DFT results

compound; space group; case; method; result
ErBO3; C2/c; at 300 K; r²SCAN; "κ_lat (a axis) 5.2 W m⁻¹ K⁻¹; b-axis lattice thermal conductivity 5.2 W m⁻¹ K⁻¹; κph ∥ c 6.3 W m⁻¹ K⁻¹"
InHf3F15; R-3c; at 300 K; r²SCAN; "lattice contribution to the thermal conductivity 2.9 W m⁻¹ K⁻¹; κ_lat without phonon-isotope scattering 2.9 W m⁻¹ K⁻¹; lattice thermal conductivity at a crystallite size of 100 nm 2.5 W m⁻¹ K⁻¹; lattice component of thermal diffusivity 1.0 mm²/s; CV per unit volume 2.81 MJ/(m³ K); heat-capacity-weighted mean anharmonic linewidth relative to frequency (%) 3.4"
Sr2MnB2O6; C2/m; at 300 K; r2SCAN+U; "lattice contribution to the thermal conductivity 2.9 W m⁻¹ K⁻¹; κ_lat without phonon-isotope scattering 3.0 W m⁻¹ K⁻¹; lattice thermal conductivity at a crystallite size of 100 nm 2.4 W m⁻¹ K⁻¹; lattice component of thermal diffusivity 1.2 mm²/s; CV per unit volume 2.44 MJ/(m³ K); heat-capacity-weighted mean anharmonic linewidth relative to frequency (%) 2.8"
InY3O6; Cmc21; at 600 K; r²SCAN; "κ_lat (a axis) 1.9 W m⁻¹ K⁻¹; b-axis lattice thermal conductivity 1.6 W m⁻¹ K⁻¹; κph ∥ c 2.4 W m⁻¹ K⁻¹"
molybdenum dinitride; P63/mmc; at 300 K; r²SCAN; "lattice contribution to the thermal conductivity 130 W m⁻¹ K⁻¹; κ_lat without phonon-isotope scattering 180 W m⁻¹ K⁻¹; lattice thermal conductivity at a crystallite size of 100 nm 44 W m⁻¹ K⁻¹; lattice component of thermal diffusivity 50 mm²/s; CV per unit volume 2.61 MJ/(m³ K); heat-capacity-weighted mean anharmonic linewidth relative to frequency (%) 0.22"
calcium selenite; Pnma; at 300 K; r²SCAN; "lattice contribution to the thermal conductivity 4.9 W m⁻¹ K⁻¹; κ_lat without phonon-isotope scattering 5.0 W m⁻¹ K⁻¹; lattice thermal conductivity at a crystallite size of 100 nm 3.8 W m⁻¹ K⁻¹; lattice component of thermal diffusivity 2.2 mm²/s; CV per unit volume 2.25 MJ/(m³ K); heat-capacity-weighted mean anharmonic linewidth relative to frequency (%) 2.1"
CdCl2-type cadmium bromide; -; at 300 K; r2SCAN+rVV10; "κ_lat (a axis) 2.5 W m⁻¹ K⁻¹; b-axis lattice thermal conductivity 2.5 W m⁻¹ K⁻¹; κph ∥ c 0.83 W m⁻¹ K⁻¹"
Bi2Sr5Te2S6; P-3m1; at 600 K; r2SCAN+rVV10; "κ_lat (a axis) 1.7 W m⁻¹ K⁻¹; b-axis lattice thermal conductivity 1.7 W m⁻¹ K⁻¹"
RbEuSiS4; P212121; at 600 K; r2SCAN+rVV10; "lattice contribution to the thermal conductivity 0.45 W m⁻¹ K⁻¹; κ_lat without phonon-isotope scattering 0.46 W m⁻¹ K⁻¹; lattice thermal conductivity at a crystallite size of 100 nm 0.41 W m⁻¹ K⁻¹; lattice component of thermal diffusivity 0.30 mm²/s; CV per unit volume 1.54 MJ/(m³ K); heat-capacity-weighted mean anharmonic linewidth relative to frequency (%) 6.2"
ZrSm2S5; Pnma; at 600 K; r²SCAN; "κ_lat (a axis) 1.2 W m⁻¹ K⁻¹; b-axis lattice thermal conductivity 1.9 W m⁻¹ K⁻¹; κph ∥ c 1.6 W m⁻¹ K⁻¹"
Li2BeSiO4; C2221; at 300 K; r²SCAN; "lattice contribution to the thermal conductivity 15 W m⁻¹ K⁻¹; κ_lat without phonon-isotope scattering 16 W m⁻¹ K⁻¹; lattice thermal conductivity at a crystallite size of 100 nm 8.5 W m⁻¹ K⁻¹; lattice component of thermal diffusivity 5.5 mm²/s; CV per unit volume 2.83 MJ/(m³ K); heat-capacity-weighted mean anharmonic linewidth relative to frequency (%) 1.8"
tellurium trioxide; R-3c; at 600 K; r²SCAN; "κ_lat (a axis) 22 W m⁻¹ K⁻¹; b-axis lattice thermal conductivity 22 W m⁻¹ K⁻¹; κph ∥ c 34 W m⁻¹ K⁻¹"